With DFT (r2SCAN), we obtain for a neutral As vacancy in SrCuAs2O7 (space group P2_1/c) (Wyckoff position 4e at (0.33, 0.19, 0.01), As-rich limit) a formation energy before geometry optimization of 12.04 eV and a change in net magnetic moment of 1 μB. With r²SCAN+rVV10, we obtain for a neutral Se vacancy in TlGdSe2 (space group R-3m) (Se-rich regime) a formation energy before geometry optimization of 4.59 eV and a change in net magnetic moment of 0.0 μB. With DFT (r2SCAN), we obtain for a neutral Al vacancy in Ca4Al6O12Te (space group I-43m) (Al-rich) a formation energy before geometry optimization of 14.57 eV and a change in net magnetic moment of 1 μB. Calculations on a neutral S vacancy in NiAs-type CoS (space group P6_3/mmc) (S-rich regime) with DFT (r2SCAN) yield a formation energy before geometry optimization of 2.00 eV and a change in net magnetic moment of 0.0 μB. Calculations on a neutral In vacancy in SrPtIn2 (space group Cmcm) (In-rich regime) with DFT (r2SCAN) yield a formation energy before geometry optimization of 1.83 eV and a change in net magnetic moment of 0.0 μB. Calculations on a neutral Zn vacancy in Ca2AuZn4Si3 (space group P-4m2) (Wyckoff site 2g, x = 0, y = 0.5, z = 0.86, zinc-rich environment) with DFT (r2SCAN) yield a formation energy before geometry optimization of 1.25 eV. Calculations on a neutral Cu vacancy in Cu2SnTe3 (space group Imm2) (Cu-rich regime) with r²SCAN+rVV10 yield a formation energy before geometry optimization of 0.30 eV and a change in net magnetic moment of 0.0 μB. With DFT (r2SCAN), we obtain for a neutral Zn vacancy in 4H-ZnS (2b site (1/3, 2/3, 0.25), Zn-rich conditions) a formation energy before geometry optimization of 4.70 eV. Calculations on a neutral Ni vacancy in CaMg2Ni9 (space group R-3m) (Wyckoff 6c, x = 0, y = 0, z = 0.33, nickel-rich) with DFT (r2SCAN) yield a formation energy before geometry optimization of 0.98 eV and a change in net magnetic moment of -0.5 μB. Calculations on a neutral Al vacancy in GaAl3O6 (space group P-1) (Wyckoff 2i, x = 0.2, y = 0.7, z = 0.18, aluminum-rich growth) with DFT (r2SCAN) yield a formation energy before geometry optimization of 13.32 eV and a change in net magnetic moment of 3 μB. Calculations on a neutral Cu vacancy in CaCuSeF (space group P4/nmm) (Cu-rich) with DFT (r2SCAN) yield a formation energy before geometry optimization of 0.17 eV. Calculations on a neutral O vacancy in MgAlON (space group Pca2_1) (O-rich regime) with DFT (r2SCAN) yield a formation energy before geometry optimization of 6.98 eV and a change in net magnetic moment of 0.0 μB. With DFT (r2SCAN), we obtain for a neutral S vacancy in Be2SeS (space group I-42d) (S-rich regime) a formation energy before geometry optimization of 5.60 eV and a change in net magnetic moment of 0.0 μB. Calculations on a neutral Ru vacancy in Y2RuAu (space group P4/mmm) (Ru-rich) with DFT (r2SCAN) yield a formation energy before geometry optimization of 1.06 eV and a change in net magnetic moment of 0.0 μB. With DFT (r2SCAN), we obtain for a neutral Se vacancy in spinel ZnCr2Se4 (Se-rich regime) a formation energy before geometry optimization of 3.46 eV and a change in net magnetic moment of 2 μB. With r²SCAN+rVV10, we obtain for a neutral Cl vacancy in NaNbCl6 (space group P2_1/c) (Wyckoff position 4e at (0.11, 0.75, 0.0), Cl-rich limit) a formation energy before geometry optimization of 3.05 eV and a change in net magnetic moment of 1 μB. With r²SCAN+rVV10, we obtain for a neutral Sr vacancy in rock-salt SrTe (space group Fm-3m) (Sr-rich regime) a formation energy before geometry optimization of 6.70 eV. With r²SCAN+U, we obtain for a neutral Se vacancy in MnSeO4 (space group Pnma) (Se-rich regime) a formation energy before geometry optimization of 11.34 eV and a change in net magnetic moment of 0.0 μB. Calculations on a neutral Gd vacancy in weberite-type Gd3NbO7 (space group Cmcm) (Wyckoff site 8g, x = 0.23, y = 0.27, z = 0.25, gadolinium-rich environment) with DFT (r2SCAN) yield a formation energy before geometry optimization of 15.10 eV and a change in net magnetic moment of 6 μB. With DFT (r2SCAN), we obtain for a neutral O vacancy in Pb4ZrTi3O12 (space group I4mm) (8d (0.25, 0, 0.82), O-rich chemical potentials) a formation energy before geometry optimization of 5.50 eV and a change in net magnetic moment of 0.0 μB. Calculations on a neutral Zn vacancy in ZnGaAlO4 (space group Imma) (Zn-rich) with DFT (r2SCAN) yield a formation energy before geometry optimization of 7.68 eV and a change in net magnetic moment of 2 μB. Calculations on a neutral Se vacancy in spinel MnSc2Se4 (Se-rich regime) with DFT (r2SCAN) yield a formation energy before geometry optimization of 4.63 eV. Calculations on a neutral Co vacancy in CoPdP (space group P4/nmm) (Co-rich regime) with DFT (r2SCAN) yield a formation energy before geometry optimization of 1.26 eV and a change in net magnetic moment of 0.0 μB. Calculations on a neutral Pb vacancy in rock-salt PbTe (space group Fm-3m) (Pb-rich regime) with r²SCAN+rVV10 yield a formation energy before geometry optimization of 2.30 eV and a change in net magnetic moment of 0.0 μB. With DFT (r2SCAN), we obtain for a neutral S vacancy in Nb3VS6 (space group P6_322) (S-rich regime) a formation energy before geometry optimization of 4.09 eV and a change in net magnetic moment of 0.1 μB. Calculations on a neutral vanadium vacancy in TiV2O7 (space group Pa-3) (V-rich regime) with DFT (r2SCAN) yield a formation energy before geometry optimization of 17.33 eV and a change in net magnetic moment of 1 μB. With DFT (r2SCAN), we obtain for a neutral C vacancy in antiperovskite Ti3AlC (C-rich regime) a formation energy before geometry optimization of 2.58 eV and a change in net magnetic moment of 0.0 μB. Calculations on a neutral Tb vacancy in Tb2RuB6 (space group Pbam) (Wyckoff site 4g, x = 0.06, y = 0.13, z = 0, terbium-rich environment) with DFT (r2SCAN) yield a formation energy before geometry optimization of 4.86 eV and a change in total magnetization ΔM (4f moments not counted) of 0.0 μB. With DFT (r2SCAN), we obtain for a neutral P vacancy in NbP (space group I41md) (P-rich) a formation energy before geometry optimization of 4.49 eV and a change in net magnetic moment of 0.0 μB. Calculations on a neutral Bi vacancy in scheelite-type LiBiF4 (Bi-rich regime) with DFT (r2SCAN) yield a formation energy before geometry optimization of 12.98 eV and a change in net magnetic moment of 1 μB. With DFT (r2SCAN), we obtain for a neutral Si vacancy in Ni4Ge3Si (space group P2_1/m) (Si-rich regime) a formation energy before geometry optimization of 2.24 eV and a change in net magnetic moment of 0.0 μB. Calculations on a neutral Zn vacancy in wurtzite ZnTe (Zn-rich regime) with r²SCAN+rVV10 yield a formation energy before geometry optimization of 2.71 eV and a change in net magnetic moment of 0.0 μB.